Computed values

hexagonal Bi2PtSr6 [P-62m], (10-10) facet, t_film = 22.9 Å by r2SCAN meta-GGA -> avg. NN distance rNN 3.319 Å, extent of the slab's atomic coordinates along the surface normal 21.81 Å, separation of the closest pair of atoms 3.135 Å
D022 VPt3 [I4/mmm], Zr substituting for Pt (site 2 of 2), 1 in 27 by PET-OMat-S (machine-learned potential) -> ΔE_sub -1.08 eV